Compound, Case, Functional, Remark, Oxygen-17 quadrupolar coupling C_Q [MHz]
amorphous InGaZnO4 quenched at 3 K/ps, "O atom (bonded to 3 In and 1 Ga; to 3 In without the defect; 2.74 Å from the defect) at interstitial H (charge -1; as H on metal; nearest metals Zn at 1.6 Å, In at 1.8 Å, In at 3.4 Å, In at 3.4 Å and Zn at 3.4 Å)", HSE06 on r2SCAN geometries, such values missed their lab check; a learned potential made the glass; usually not the lowest form at this charge; includes a lasting rearrangement of the glass, 2.41